Simulation summary

Formula & Symmetry & System & Functional & Remark & Result \\
\hline
WSn$_{3}$S$_{8}$ & R-3m, No. 166 & neutral hydrogen interstitial (H$_{i}$), calculated in a cell of 24 atoms & DFT-PBE & - & electronic DOS in a window of about ±0.4 eV centered on the Fermi energy 0.236 states/eV per atom \\
δ-AuSn & P6$_{3}$/mmc, No. 194 & neutral tin vacancy (VSn), calculated in a cell of 32 atoms & revPBE & doubtful & electronic DOS in a window of about ±0.4 eV centered on the Fermi energy 0.388 states/eV per atom \\
Al3In & I4/mmm & - & DFT (LDA) & - & electronic DOS in a window of about ±0.4 eV centered on the Fermi energy 0.416 states/eV per atom; ΔE$_{mix}$ vs. I4/mmm In and I4/mmm Al 141.1 meV atom⁻¹ \\
Au & Fm-3m, No. 225 & - & DFT-PBEsol & doubtful: the k-mesh, or the interpolation on it, may be too coarse & electronic DOS in a window of about ±0.4 eV centered on the Fermi energy 0.259 states/eV per atom \\
ordered W$_{0.5}$Mo$_{0.5}$Se$_{0.25}$Te$_{1.75}$ & Pm, No. 6 & bismuth dopant on a tellurium site (BiTe) (site 5 of 7), on 1 of 14 sublattice sites & r2SCAN+SOC & - & electronic DOS in a window of about ±0.4 eV centered on the Fermi energy 0.316 states/eV per atom \\
HfTiSi2 & Pmn21 & As substituting for Si (next to 3 Hf, 2 Si and 4 Ti), 1 in 16 & DFT-PBEsol & - & electronic DOS in a window of about ±0.4 eV centered on the Fermi energy 0.352 states/eV per atom \\
Co$_{2}$B & I4/mcm, No. 140 & carbon dopant on a boron site (CB), 25% C doping & DFT-PBE & - & electronic DOS in a window of about ±0.4 eV centered on the Fermi energy 1.026 states/eV per atom; spin polarization near the Fermi level -51.47 %; M$_{tot}$ per cell 8.02 Bohr magnetons; largest local spin magnetic moment μ$_{spin}$ 1.033 Bohr magnetons \\
NbMoC$_{2}$ & P-3m1, No. 164 & tantalum dopant on a niobium site (TaNb), 25% Ta doping & DFT-r2SCAN & - & electronic DOS in a window of about ±0.4 eV centered on the Fermi energy 0.593 states/eV per atom \\
WGeSi & Cm, No. 8 & - & r2SCAN+rVV10 & - & electronic DOS in a window of about ±0.4 eV centered on the Fermi energy 0.147 states/eV per atom \\
ordered Sn$_{0.5}$Si$_{2}$Ge$_{0.5}$C$_{2}$ & Cm, No. 8 & - & revPBE & - & electronic DOS in a window of about ±0.4 eV centered on the Fermi energy 0.085 states/eV per atom \\
Sc$_{2}$Ni$_{2}$Sn & P4/mbm, No. 127 & - & DFT-PBEsol & - & electronic DOS in a window of about ±0.4 eV centered on the Fermi energy 0.663 states/eV per atom \\
rock-salt YSb & Fm-3m, No. 225 & titanium dopant on an yttrium site (TiY), on 1 of 16 sublattice sites & DFT-PBEsol & - & electronic DOS in a window of about ±0.4 eV centered on the Fermi energy 0.247 states/eV per atom \\
RhAl & R-3m, No. 166 & - & LAK & doubtful & electronic DOS in a window of about ±0.4 eV centered on the Fermi energy 0.268 states/eV per atom \\
NiAg$_{2}$Al$_{3}$ & P4/mmm, No. 123 & neutral antisite silver on the nickel sublattice (AgNi), calculated in a cell of 24 atoms & DFT-PBE & - & electronic DOS in a window of about ±0.4 eV centered on the Fermi energy 0.304 states/eV per atom \\
WSiC$_{2}$ & P3m1, No. 156 & phosphorus dopant on a carbon site (PC) (next to 3 Si and 1 W), 6.25% P doping & DFT-PBEsol & - & electronic DOS in a window of about ±0.4 eV centered on the Fermi energy 0.315 states/eV per atom \\
NbGe$_{2}$ & P3$_{2}$12, No. 153 & neutral antisite germanium on the niobium sublattice (GeNb), calculated in a cell of 27 atoms & DFT-PBEsol & doubtful: the average over energy may be far from the value at the Fermi level itself, and can even change the other way & electronic DOS in a window of about ±0.4 eV centered on the Fermi energy 0.370 states/eV per atom \\
HfTi$_{2}$N$_{3}$ & P-3m1, No. 164 & - & DFT-r2SCAN & doubtful: the k-mesh, or the interpolation on it, may be too coarse & electronic DOS in a window of about ±0.4 eV centered on the Fermi energy 0.368 states/eV per atom \\
NbWS$_{2}$Se$_{2}$ & P-6m2, No. 187 & neutral sulfur self-interstitial (S$_{i}$), calculated in a cell of 24 atoms & PBE+D3(BJ) & doubtful: the cells may differ in a second way, such as a distortion that only some of them made, so their differences needn't come from the stated change & electronic DOS in a window of about ±0.4 eV centered on the Fermi energy 0.165 states/eV per atom \\
Pt$_{3}$SSe$_{5}$ & Cm, No. 8 & phosphorus dopant on a selenium site (PSe) (site 5 of 5), on 1 of 15 sublattice sites & r2SCAN+D3(BJ) & - & electronic DOS in a window of about ±0.4 eV centered on the Fermi energy 0.174 states/eV per atom \\
ScTi$_{3}$N$_{4}$ & R-3m, No. 166 & niobium dopant on a titanium site (NbTi) (site 1 of 2), 8.33% Nb doping & AM05 & - & electronic DOS in a window of about ±0.4 eV centered on the Fermi energy 0.346 states/eV per atom \\
TaWMo & I4mm & neutral Ta vacancy, 27-atom cell & DFT-r2SCAN & - & electronic DOS in a window of about ±0.4 eV centered on the Fermi energy 0.608 states/eV per atom \\
TiPtSe$_{4}$ & P-3m1, No. 164 & neutral selenium vacancy (VSe) (site 2 of 4), calculated in a cell of 36 atoms & DFT-PBE & - & electronic DOS in a window of about ±0.4 eV centered on the Fermi energy 0.329 states/eV per atom \\
ordered SrNiSi$_{0.5}$Ge$_{0.5}$ & Pmm2, No. 25 & neutral germanium vacancy (VGe), calculated in a cell of 24 atoms & DFT-PBE & - & electronic DOS in a window of about ±0.4 eV centered on the Fermi energy 0.731 states/eV per atom \\
Li3AgPd2H4 & Amm2 & - & DFT-PBE & doubtful: it relaxed to a cell whose proportions differ from the given one's by over 8% & electronic DOS in a window of about ±0.4 eV centered on the Fermi energy 0.105 states/eV per atom; VRH shear modulus G 25.22 GPa; isotropic Young's modulus in the Voigt–Reuss–Hill (VRH) scheme 65.60 GPa; ω$_{max}$(Γ) of the simulation cell 1726 cm-1; mixing energy relative to Li$_{2}$PdH$_{2}$ and Ag$_{2}$PdH$_{2}$ in the I4/mmm structure -9.493 meV atom⁻¹; VRH Poisson's ratio 0.300 \\
Ta5Sb3As & Cm & - & DFT-PBEsol & - & electronic DOS in a window of about ±0.4 eV centered on the Fermi energy 0.379 states/eV per atom; mixing energy relative to Ta$_{5}$As$_{4}$ and Ta$_{5}$Sb$_{4}$ in the I4/m structure 2.267 meV atom⁻¹ \\
1T-NiTe$_{2}$ & - & neutral nickel vacancy (VNi), calculated in a cell of 27 atoms & DFT (LDA) & - & electronic DOS in a window of about ±0.4 eV centered on the Fermi energy 0.550 states/eV per atom \\
D023 ZrAl3 & I4/mmm & neutral Zr vacancy, 32-atom cell & DFT-PBEsol & - & electronic DOS in a window of about ±0.4 eV centered on the Fermi energy 0.307 states/eV per atom \\
NbMoS$_{4}$ & P-6m2, No. 187 & neutral sulfur vacancy (VS) (next to 3 Nb), calculated in a cell of 24 atoms & DFT (LDA) & - & electronic DOS in a window of about ±0.4 eV centered on the Fermi energy 0.284 states/eV per atom \\
Ta4Nb2CN5 & Pm & neutral Nb vacancy (6-fold site), 24-atom cell & DFT-PBE & - & electronic DOS in a window of about ±0.4 eV centered on the Fermi energy 0.280 states/eV per atom \\
FeGa$_{2}$Te$_{4}$ & P-42m, No. 111 & neutral iron self-interstitial (Fe$_{i}$), calculated in a cell of 28 atoms & DFT-PBEsol & not the ground state & electronic DOS in a window of about ±0.4 eV centered on the Fermi energy 0.525 states/eV per atom; spin polarization near the Fermi level -64.42 %; M$_{tot}$ per cell 17.81 Bohr magnetons; largest local spin magnetic moment μ$_{spin}$ 2.968 Bohr magnetons \\
ThSb$_{2}$ & Cmme, No. 67 & arsenic dopant on an antimony site (AsSb) (5-fold site), +1.5% biaxial strain in the (110) plane, 1/16 doping & DFT-PBEsol & - & electronic DOS in a window of about ±0.4 eV centered on the Fermi energy 0.441 states/eV per atom \\
FePdSn2Pb2 & C2 & - & DFT-PBE & - & electronic DOS in a window of about ±0.4 eV centered on the Fermi energy 0.683 states/eV per atom; spin polarization near the Fermi level -33.46 %; largest local spin magnetic moment μ$_{spin}$ 2.177 Bohr magnetons \\